Simulation summary

Compound & Case & Method & Remark & Result \\
\hline
BuNH2 adsorbed on bare θ-TaN(0001), ending in Ta & coverage 1.12 per nm², intact & rev-vdW-DF2 & the surface is metastable, as it has a lower form & shortest adsorbate–surface N–Ta distance 2.30 Å \\
HfCp(NMe2)3 adsorbed on bare Ta(110) & coverage 0.81 per nm², intact & r2SCAN+rVV10 & - & shortest adsorbate–surface N–Ta distance 2.24 Å; largest Hf-N bond length change upon adsorption 0.198 Å; largest Hf-C bond length change upon adsorption 0.107 Å; largest C-N bond length change upon adsorption 0.029 Å \\